Simulation summary

We ran r²SCAN on an O atom (bonded to 1 In and 2 Ga; 3.36 Å from the defect) at an O vacancy (charge +2; the missing O was bonded to 2 In and 1 Ga; nearest metals Ga at 1.7 Å, In at 2.5 Å, In at 2.7 Å, Zn at 3.1 Å and In at 3.4 Å) in low-density non-crystalline InGaZnO₄ (mass density 4.75 g/cm³) (remark: not checked against measurements; a learned potential made the glass; without the cell's charged background, about 0.2 eV higher per unit of positive charge; with the core hole its sign may differ) and found that its initial-state O 1s binding energy relative to the average for oxygen in the defect-free film is 0.27 eV and its initial-state oxygen 1s core-electron binding energy minus that of the same atom without the defect is 0.20 eV.
When an O atom (neighbours In at 2.07 Å (which has 5 O), In at 2.12 Å (6 O), In at 2.23 Å (5 O), In at 2.28 Å (5 O); 2.43 Å from the defect) at an O vacancy (charge +2; the missing O was bonded to 3 In; nearest metals In at 2.1 Å, In at 2.4 Å, In at 2.5 Å, Ga at 3.1 Å and Zn at 3.5 Å) in amorphous In-Ga-Zn-O (In:Ga:Zn = 5:1:3) is calculated with r²SCAN (remark: not checked against measurements; a learned potential made the glass; without the cell's charged background, about 0.2 eV higher per unit of positive charge; with the core hole its sign may differ), the initial-state O 1s binding energy relative to the average for oxygen in the defect-free film is 0.39 eV and the initial-state oxygen 1s core-electron binding energy minus that of the same atom without the defect is 0.80 eV.
We ran r²SCAN on an O atom (neighbours Ga at 1.84 Å (which has 4 O), Zn at 1.88 Å (4 O), Ga at 1.91 Å (5 O); 3.22 Å from the defect) at interstitial H (charge -1; as H on metal; nearest metals Zn at 1.9 Å, In at 1.9 Å, Ga at 2.6 Å, In at 2.8 Å and Zn at 2.8 Å) in amorphous In-Ga-Zn-O (In:Ga:Zn = 1:3:2) (remark: not checked against measurements; a learned potential made the glass; usually not the lowest form at this charge; includes a lasting rearrangement of the glass; without the cell's charged background, about 0.2 eV higher per unit of positive charge; with the core hole its sign may differ) and found that its initial-state O 1s binding energy relative to the average for oxygen in the defect-free film is 0.03 eV and its initial-state oxygen 1s core-electron binding energy minus that of the same atom without the defect is -0.33 eV.
We ran r²SCAN on an O atom (bonded to 2 Ga and 1 Zn; 3.06 Å from the defect) at an O vacancy (charge 0; the missing O was bonded to 2 Ga and 2 Zn; nearest metals Ga at 1.6 Å, Ga at 1.7 Å, Zn at 2.6 Å, Zn at 2.8 Å and Zn at 3.3 Å) in gallium zinc oxide (amorphous, 1 Ga per 2 Zn) (remark: not checked against measurements; a learned potential made the glass; includes a lasting rearrangement of the glass; with the core hole its sign may differ) and found that its initial-state O 1s binding energy relative to the average for oxygen in the defect-free film is 0.21 eV and its initial-state oxygen 1s core-electron binding energy minus that of the same atom without the defect is -0.26 eV.
We ran r²SCAN on an O atom (bonded to 2 In and 1 Ga; 3.88 Å from the defect) at an O vacancy holding two H (charge 0; as two H on metals; the missing O was bonded to 3 In; nearest metals In at 1.7 Å, In at 2.3 Å, In at 2.3 Å, In at 3.1 Å and In at 3.6 Å) in amorphous In-Ga-Zn-O (In:Ga:Zn = 10:1:1) (remark: not checked against measurements; a learned potential made the glass; with the core hole its sign may differ) and found that its initial-state O 1s binding energy relative to the average for oxygen in the defect-free film is -0.17 eV and its initial-state oxygen 1s core-electron binding energy minus that of the same atom without the defect is 0.02 eV.
When an O atom (bonded to 1 In, 1 Ga and 1 Zn; 3.11 Å from the defect) at an O vacancy holding one H (charge +1; as H on metal; the missing O was bonded to 3 In and 1 Zn; nearest metals In at 1.9 Å, In at 2.2 Å, In at 2.3 Å, Ga at 3.5 Å and Zn at 3.5 Å) in amorphous In-Ga-Zn oxide (In:Ga:Zn = 2:1:1) is calculated with r²SCAN (remark: not checked against measurements; a learned potential made the glass; includes a lasting rearrangement of the glass; without the cell's charged background, about 0.2 eV higher per unit of positive charge; with the core hole its sign may differ), the initial-state O 1s binding energy relative to the average for oxygen in the defect-free film is -0.32 eV and the initial-state oxygen 1s core-electron binding energy minus that of the same atom without the defect is 0.05 eV.
We ran r²SCAN on an O atom (bonded to 3 In and 1 Zn; 3.89 Å from the defect) at interstitial H (charge -1; as a hydroxyl; nearest metals In at 2.4 Å, In at 2.5 Å, In at 2.8 Å, In at 2.9 Å and In at 2.9 Å) in amorphous In-Ga-Zn oxide (In:Ga:Zn = 4:1:1) (remark: not checked against measurements; a learned potential made the glass; it may ionize in a larger cell; metals trap two of the electrons, and in HSE06 such forms are almost never as stable as charge +1; includes a lasting rearrangement of the glass; without the cell's charged background, about 0.2 eV higher per unit of positive charge; with the core hole its sign may differ) and found that its initial-state O 1s binding energy relative to the average for oxygen in the defect-free film is 0.83 eV and its initial-state oxygen 1s core-electron binding energy minus that of the same atom without the defect is 0.17 eV.
We ran r²SCAN on an O atom (bonded to 2 In and 2 Ga; 2.68 Å from the defect) at interstitial H (charge -1; as H on metal; nearest metals In at 1.8 Å, Ga at 2.3 Å, Ga at 2.9 Å, In at 3.0 Å and Ga at 3.2 Å) in indium gallium oxide (amorphous, 1 In per 1 Ga) (remark: not checked against measurements; a learned potential made the glass; usually not the lowest form at this charge; without the cell's charged background, about 0.2 eV higher per unit of positive charge; with the core hole its sign may differ) and found that its initial-state O 1s binding energy relative to the average for oxygen in the defect-free film is -0.23 eV and its initial-state oxygen 1s core-electron binding energy minus that of the same atom without the defect is -0.03 eV.